DFT results

We ran r2SCAN+SOC on the ThCr2Si2-type SrRh₂As₂(1 0 1) surface (19.1 Å thick layer) (remark: doubtful: it includes the strain energy of another functional's geometry) and found that its specific surface energy is 0.9 J m-2. We ran r2SCAN meta-GGA on the (110) surface of Pb3SnS2Se2 in P4/mmm (8.9 Å film) and found that its IP is 4.3 eV. When the neutral vanadium vacancy (next to 2 S and 4 Se) in MoVS₃Se in Pmm2 (24-atom host supercell, chemical potentials taken from the elemental phases) is calculated with r2SCAN meta-GGA (remark: doubtful: it includes the strain energy of another functional's geometry), the energy of formation is 5.2 eV. We ran OFR2 on the neutral ruthenium vacancy in LiSr₂RuO₆ in Fm-3m (40-atom host supercell, chemical potentials taken from the elemental phases) (remark: doubtful: it includes the strain energy of another functional's geometry) and found that its energy of formation is 12.6 eV.